First-principles data

Q: What does HSE06 give for a regular Si-Si bond with added 2 H near the interface of SiO2 on Si(001) (model 2) (1.9 Å into the Si from interface 1) (remark: one site in one model; shallow levels aren't counted; the defect moves or rebonds away from this site)?
A: The stable charge state throughout the Si band gap is 0.00 e.

Task: estimate the TASK result for an O vacancy near the interface of HfO2 on Si(001) (3.8 Å into the amorphous HfO2 from interface 1, the upper (001) face of Si against HfO2, at a site bonded to 4 Hf) (remark: one site in one model; shallow levels aren't counted; a lower structure may be missing).
Answer: stable charge state throughout the Si band gap 2 e

Q: What does HSE06 give for an N vacancy near the interface of Si4O5N2 on Si(001) (3.7 Å into the amorphous Si4O5N2 from interface 2, at a site bonded to 3 Si) (remark: one site in one model; shallow levels aren't counted; the defect moves or rebonds away from this site)?
A: The stable charge state throughout the Si band gap is 1 e.